1. cristobalite-type GeO2 (#92), Br(O) defect, 1/16 substitution: SCAN+rVV10 net spin magnetization integrated over the cell 1 Bohr magnetons, highest spin moment of any atom 0.324 Bohr magnetons
2. Ga3Al3PAs5 (#25), Ga(As) (q = 0) defect (next to 4 Al), cell size N_atoms = 24: LDA (remark: doubtful) net spin magnetization integrated over the cell 0.319 Bohr magnetons, highest spin moment of any atom 0.040 Bohr magnetons
3. lithium strontium silver oxide LiSr2AgO4 (#123), V(Li) (q = 0) defect, cell size N_atoms = 32: PBEsol (remark: doubtful) net spin magnetization integrated over the cell 0.324 Bohr magnetons, highest spin moment of any atom 0.043 Bohr magnetons
4. LiGaMn2O6 (R3), neutral Li vacancy, 40-atom cell: r2SCAN+rVV10 net spin magnetization integrated over the cell 23 Bohr magnetons, highest spin moment of any atom 2.668 Bohr magnetons
5. Cd4Hg4S5Te3 (#6), Sb(Te) defect (site 1 of 3), 1/6 substitution: HSE06 (remark: doubtful) net spin magnetization integrated over the cell 0.500 Bohr magnetons, highest spin moment of any atom 0.230 Bohr magnetons
6. cesium manganese fluoride CsMnF4 (#85), Zn(Mn) defect, 1/4 substitution: PBEsol net spin magnetization integrated over the cell 11 Bohr magnetons, highest spin moment of any atom 3.138 Bohr magnetons
7. CaCuF5 (C2/c), O substituting for F (site 1 of 3), 5% O: r²SCAN (remark: not the ground state) net spin magnetization integrated over the cell 9 Bohr magnetons, highest spin moment of any atom 1.261 Bohr magnetons
8. GaAl5P4As2 (P3m1), neutral Ga-on-P antisite (site 1 of 4), 36-atom cell: r²SCAN (remark: doubtful: the moment doesn't fit the electron count, so bands are partly filled on this k-mesh) net spin magnetization integrated over the cell 1.75 Bohr magnetons, highest spin moment of any atom 0.301 Bohr magnetons
9. 4H-ZnS, vanadium substitutional on Zn (site 2 of 2), 1/16 substitution: vdW-DF-cx net spin magnetization integrated over the cell 3 Bohr magnetons, highest spin moment of any atom 2.549 Bohr magnetons
10. hexagonal WO3 (#191), Pt(W) defect, 11.1% Pt-doped: r²SCAN net spin magnetization integrated over the cell 2 Bohr magnetons, highest spin moment of any atom 0.506 Bohr magnetons
11. ordered In0.2Ga0.8As (#8), V(As) (q = 0) defect (site 3 of 5), cell size N_atoms = 30: optB88-vdW (remark: doubtful) net spin magnetization integrated over the cell 0.320 Bohr magnetons, highest spin moment of any atom 0.054 Bohr magnetons
12. MnAl5 intermetallic (#189), O(i) (q = 0) defect, cell size N_atoms = 36: r²SCAN (remark: doubtful: the moment doesn't fit the electron count, so bands are partly filled on this k-mesh) net spin magnetization integrated over the cell 1.599 Bohr magnetons, highest spin moment of any atom 2.443 Bohr magnetons
13. Mg2SiO4 (#36), Re(Mg) defect (4-fold site), 1/12 substitution: LDA net spin magnetization integrated over the cell 3 Bohr magnetons, highest spin moment of any atom 2.194 Bohr magnetons
14. tetradymite-type Sb2SeTe2, W(Sb) defect, 1/14 substitution: SOGGA (remark: doubtful: the moment doesn't fit the electron count, so bands are partly filled on this k-mesh) net spin magnetization integrated over the cell 2.751 Bohr magnetons, highest spin moment of any atom 1.588 Bohr magnetons
15. lithium chloride LiCl (#194), V(Cl) (q = 0) defect, cell size N_atoms = 48: r²SCAN net spin magnetization integrated over the cell 1 Bohr magnetons, highest spin moment of any atom 0.021 Bohr magnetons
16. rubidium magnesium manganese fluoride Rb2MgMnF6 (#225), V(F) (q = 0) defect, cell size N_atoms = 40: MS-PBEl net spin magnetization integrated over the cell 19 Bohr magnetons, highest spin moment of any atom 4.625 Bohr magnetons
17. Gd2Nb2PO7 (P1), far pair: PBEsol+SOC (remark: doubtful) net spin magnetization integrated over the cell 27.82 Bohr magnetons, highest spin moment of any atom 6.739 Bohr magnetons, largest orbital moment magnitude on any atom 0.025 Bohr magnetons
18. Eu2H3Br (P-3m1), neutral He interstitial, 24-atom cell: r²SCAN net spin magnetization integrated over the cell 56 Bohr magnetons, highest spin moment of any atom 6.576 Bohr magnetons
19. yttrium scandium gallium nitride YSc2GaN4 (#6), Mg(Sc) defect (site 2 of 2), 1/8 substitution: LDA (remark: doubtful) net spin magnetization integrated over the cell 0.380 Bohr magnetons, highest spin moment of any atom 0.080 Bohr magnetons
20. GaAl7P4As4 (P1), neutral Al vacancy (site 6 of 7), 32-atom cell: Hartree-Fock (remark: doubtful: the moment doesn't fit the electron count, so bands are partly filled on this k-mesh) net spin magnetization integrated over the cell 2 Bohr magnetons, highest spin moment of any atom 0.428 Bohr magnetons
21. copper tin tungsten selenide Cu6SnWSe8 (#216), Mn(Cu) defect, 1/24 substitution: CAM-B3LYP net spin magnetization integrated over the cell 4 Bohr magnetons, highest spin moment of any atom 4.202 Bohr magnetons
22. strontium vanadium oxide Sr3V2O8 (#166), Cu(V) defect, 1/4 substitution: r²SCAN net spin magnetization integrated over the cell 2 Bohr magnetons, highest spin moment of any atom 0.730 Bohr magnetons
23. barium nickel oxide Ba6Ni5O15 (#155), Ga(Ni) defect (site 2 of 3), 1/5 substitution: r²SCAN net spin magnetization integrated over the cell 1 Bohr magnetons, highest spin moment of any atom 0.471 Bohr magnetons
24. HfMoO4 (Cmmm), neutral Hf vacancy, 24-atom cell: HSE12s net spin magnetization integrated over the cell 4 Bohr magnetons, highest spin moment of any atom 1.068 Bohr magnetons